First-principles data

r²SCAN+rVV10 predicts that the (010) surface of Ni2Sr2As2N in C2/m (9.9 Å film) has a work function Φ of 3.81 eV.
LDA gives Mo substituting for W in NbW3CN3 in P-6m2 (1 in 9) (remark: doubtful: it includes the strain energy of another functional's geometry) an energy of substitution of -0.30 eV.